Crystal & Space group & Theory & Bulk modulus K [GPa] \\
\hline
CoPd$_{7}$ & Fm$\bar{3}$m, #225 & r²SCAN & 182 \\